When a (001)-oriented surface of SnPdBa (No. 198) (10.6 Å slab) is calculated with r²SCAN+SOC, the electronic DOS in a window of about ±0.2 eV centered on the Fermi energy is 0.581 states/eV per atom. When a (001)-oriented surface of VTi2C2 (No. 12) (5.5 Å slab) is calculated with HSE06, the electronic DOS in a window of about ±0.2 eV centered on the Fermi energy is 0.532 states/eV per atom. When a (110)-oriented surface of Sn4AuPd2 (No. 12) (3.7 Å slab) is calculated with PBEsol, the electronic DOS in a window of about ±0.2 eV centered on the Fermi energy is 0.650 states/eV per atom. When the (11-20) surface of HfAgZn (P-6m2) (4.5 Å film) is calculated with HSE06, the electronic DOS in a window of about ±0.2 eV centered on the Fermi energy is 0.529 states/eV per atom. We ran r²SCAN on the (10-10) surface of CoIn6Bi2 (P-62m) (13.8 Å film) and found that its electronic DOS in a window of about ±0.2 eV centered on the Fermi energy is 0.493 states/eV per atom. We ran r²SCAN on a (110)-oriented surface of InIr4Y5 (No. 123) (7.1 Å slab) (remark: doubtful) and found that its electronic DOS in a window of about ±0.2 eV centered on the Fermi energy is 0.491 states/eV per atom. We ran r²SCAN on a (001)-oriented surface of V2Ti3N4 (No. 12) (12.4 Å slab) and found that its electronic DOS in a window of about ±0.2 eV centered on the Fermi energy is 0.580 states/eV per atom. We ran GAM on a (100)-oriented surface of InBaP (No. 129) (11.3 Å slab) and found that its electronic DOS in a window of about ±0.2 eV centered on the Fermi energy is 0.349 states/eV per atom. We ran r²SCAN+rVV10 on a (100)-oriented surface of GaNi2La2 (No. 15) (13.6 Å slab) and found that its electronic DOS in a window of about ±0.2 eV centered on the Fermi energy is 0.642 states/eV per atom. We ran r²SCAN+rVV10 on a (100)-oriented surface of NiRhMo2 (No. 139) (7.5 Å slab) and found that its electronic DOS in a window of about ±0.2 eV centered on the Fermi energy is 0.874 states/eV per atom. We ran PBEsol on the (11-20) surface of InSn (P-6m2) (9.7 Å film) (remark: doubtful) and found that its electronic DOS in a window of about ±0.2 eV centered on the Fermi energy is 0.603 states/eV per atom. We ran HSE06 on a (101)-oriented surface of Ti4SiBi2 (No. 140) (8.9 Å slab) and found that its electronic DOS in a window of about ±0.2 eV centered on the Fermi energy is 0.615 states/eV per atom.